1. beta-Ga2O3 (C2/m), Pb on Ga's site, in its lowest form at each charge: r2SCAN meta-GGA (remark: not checked against measurements) min eig(Pij), elastic dipole tensor, q = -1, EF − E_VBM = 0 (positive for expansion) 20.0 eV, middle eigenvalue of the elastic dipole tensor, charge state -1, EF at the valence band maximum (positive for lattice expansion) 21.6 eV, highest principal component of the elastic dipole tensor, P_max (charge state -1, Fermi level at the valence band maximum, positive for expansion of the host) 26.4 eV
2. CF₄ on Ir(111): rev-vdW-DF2 (remark: this method missed its lab check on binding energies) ΔG_ads (harmonic approximation, 200 °C, 10 Pa) 0.89 eV, ΔG_ads (harmonic approximation, 300 °C, 10 Pa) 1.09 eV, ΔG_ads (harmonic approximation, 400 °C, 10 Pa) 1.29 eV
3. gaseous IrF5⁺, quartet, cation of: iridium pentafluoride: PBE0-D3(BJ)//ωB97X-D3(BJ) (remark: the doublet is spin-contaminated, so the true gap may differ much) ΔEel(quartet → doublet) 0.44 eV
4. gas-phase dissociative electron attachment e⁻ + BMe2(OSiH3) → BMe(OSiH3) + CH3⁻: PBE0-D3(BJ)//ωB97X-D3(BJ) (remark: not checked against measurements) thermodynamic energy threshold E_thr at 0 K 4.31 eV